AlN (aluminum nitride), Si_Al-Ge_Al pair, charge -1, spin 1/2, about Cs symmetry, nucleus: Al with 4 N at 1.83 to 1.95 Å, 3.24 Å from the atom with the most spin, mean of 2 alike by DD-PBE0 on HSE06 geometries (remark: this charge is never the stable one; the isotropic part lacks core polarization) => isotropic ²⁷Al hyperfine coupling a 8.89 MHz, axial ²⁷Al hyperfine coupling b (A∥ = a + 2b) 0.69 MHz